Simulation summary

Formula	Space group	System	Method	Remark	Density of states within about 0.4 eV of the Fermi level [states/eV per atom]
MoCu5	P4/mmm	Au substituting for Cu (site 2 of 3), 1 out of 45	DFT (PBEsol)	doubtful	0.473
HfNb6AlC4	P-6m2	-	DFT (r2SCAN)	-	0.433